Computed values

When a manganese atom occupying a niobium lattice site in ferroelectric LN is calculated with r²SCAN, the nearest-neighbor Mn-O distance (charge state +2) is 1.64 Å, the off-centre displacement of the Mn atom at charge +2 is 0.03 Å, the nearest-neighbor Mn-O distance (charge state +1) is 1.68 Å, the off-centre displacement of the Mn atom at charge +1 is 0.04 Å, the nearest-neighbor Mn-O distance (charge state -2) is 1.87 Å and the off-centre displacement of the Mn atom at charge -2 is 0.07 Å.